First-principles data

crystal, symmetry, method, volume per atom [Å³/atom]
NS2Ta2, "R-3m, rhombohedral", r2SCAN+rVV10, 15.5
AlMgMn2Ni4, "P4/mmm, tetragonal", r2SCAN, 12.5